| formula | space group | method | remark | E_f [eV per atom] |
|---|---|---|---|---|
| Cr4Zn | No. 87 | GGA-PBEsol | - | 0.16 |
| KAuS | Pnma | PET-OMAD-S (machine-learned potential) | - | -0.73 |
| ordered In1.5Ga0.5Sb | No. 164 | r²SCAN | - | 0.06 |
| zirconium tungstate (ZrW2O8) | No. 164 | r²SCAN+D3(BJ) | - | -2.65 |
| Mg2SiGeAs4 | No. 82 | vdW-DF3-opt2 | - | -0.28 |
| K2GaBC2 | No. 12 | r²SCAN+D3(BJ) | - | 0.31 |
| Cu2GaAlO4 | No. 164 | r²SCAN+D4 | doubtful: it includes the strain energy of another functional's geometry | -1.96 |
| Cd4HgS4Se | No. 160 | WC | - | -0.60 |
| CoPdAu2In | P3m1 | r²SCAN | not the ground state | -0.07 |
| Zn3ScS4 | No. 65 | GGA-PBEsol | - | -0.90 |
| CaLa2AgAl3Ge2 | No. 38 | r²SCAN | - | -0.61 |
| Zn2ScGa3O8 | No. 166 | DFT-LDA | - | -2.33 |
| disodium hexafluorotitanate (Na2TiF6) | No. 189 | PET-MAD-S 1.6 (machine-learned potential) | - | -3.32 |
| CdSnBi2 | No. 122 | WC | doubtful: it includes the strain energy of another functional's geometry | 0.11 |
| LiTiPdGa | No. 216 | HSE | doubtful: it includes the strain energy of another functional's geometry | -0.66 |
| YRuIn5 | P4/mmm | GGA-PBEsol | - | -0.33 |